Calculated properties

compound & space group & case & functional & remark & Al 2p binding energy minus that of aluminum substituting for carbon in charge state -1 [eV] \\
\hline
C (carbon) & Fd-3m & $\mathrm{Al_{C}}$–$\mathrm{Al_{C}}$ center, charge 0, atom: Al with 6 C at 1.84 to 2.33 Å and 1 Al at 2.21 Å, part of the defect & PBEsol ΔSCF on r²SCAN geometries & such values missed their lab check, which had only other elements; one k-point can split like atoms by about 0.3 eV & 2.05 \\